{"compound": "ZnAlAsS", "space_group": "R3m, No. 160", "system": "Zn monovacancy", "method": "DD-RSH-CAM", "remark": "further charges may be stable", "E(-1/-2) - E_VBM [eV]": 1.12, "E_CBM - E(-1/-2) [eV]": 1.53}
{"compound": "ilmenite-type magnesium metagermanate", "space_group": "R-3, No. 148", "system": "Li dopant on a Mg site", "method": "hybrid DFT (HSE06)", "remark": "further charges may be stable", "E(+1/0) - E_VBM [eV]": 0.52, "E_CBM - E(+1/0) [eV]": 5.42, "E(0/-1) - E_VBM [eV]": 0.89, "E_CBM - E(0/-1) [eV]": 5.05}